DFT results

[HSE06 with spin-orbit coupling where it matters, over all directions] chalcopyrite silver aluminum telluride: effective mass of electrons = 0.15 m0
[r²SCAN+rVV10, without spin-orbit coupling, over all directions] ordered Zr0.5Ti0.5S3 (space group Pm, no. 6): effective mass of electrons = 1.00 m0